DFT results

Within HSE06+D3, SiH<sub>3</sub>Cl (space group Cmc2<sub>1</sub>, No. 36) (at p = 1 GPa) is found to have an electron effective mass of 0.70 m_0.

CdP2 (space group Pna21) (-1% biaxial strain in the (100) plane) was studied in MVS, where its electron effective mass equals 0.50 m_0.